Calculated properties

Ru5Ge [P-3m1, No. 164]
functional: GGA-PBEsol
lowest zone-center optical phonon frequency (negative if imaginary): -109.4 1/cm